First-principles data

At the r2SCAN+rVV10 level, wurtzite-phase GaN ((0001) film, biaxial in-plane strain of +2%) shows a mean Bader charge of Ga of 1.66 e and a mean Bader charge of N of -1.66 e.